Calculated properties

orthorhombic Ga₅PtPdCa [Imm2, no. 44] by r2SCAN => D(EF) 0.25 per eV per atom
cubic FeMn₂Ti [F4̄3m, no. 216] by r2SCAN => D(EF) 0.14 per eV per atom
PrMgSn [I4/mmm] by r2SCAN => D(EF) 0.42 per eV per atom
orthorhombic Cu₅Pd [Amm2, no. 38] by r2SCAN => D(EF) 0.31 per eV per atom
RhPd6Pt [P4/mmm] by r2SCAN => D(EF) 1.24 per eV per atom
GdZn3 [Cmcm] by r2SCAN => D(EF) 0.51 per eV per atom
Ca2ZnIn [P4/mmm] by r2SCAN => D(EF) 0.51 per eV per atom
tetragonal Al₂GaPtSr [I4mm, no. 107] by r2SCAN => D(EF) 0.36 per eV per atom
monoclinic TiZr₅N₆ [C2/m, no. 12] by r2SCAN => D(EF) 0.36 per eV per atom
orthorhombic Mo₁₄NbSc [Cmmm, no. 65] by r2SCAN => D(EF) 0.50 per eV per atom
NiAgZn2 [R-3m] by r2SCAN => D(EF) 0.41 per eV per atom
Ca2NiAl3 [R-3m] by r2SCAN => D(EF) 0.50 per eV per atom
orthorhombic AlFe₁₄Ti [Cmmm, no. 65] by r2SCAN => D(EF) 0.53 per eV per atom
tetragonal ScLaB₁₂ [P4/mmm, no. 123] by r2SCAN => D(EF) 0.14 per eV per atom
EuPd2Al3 [P6/mmm] by r2SCAN => D(EF) 0.73 per eV per atom
rhombohedral V₃ZnCs₂F₁₂ [R3̄m, no. 166] by r²SCAN+U => D(EF) 0.26 per eV per atom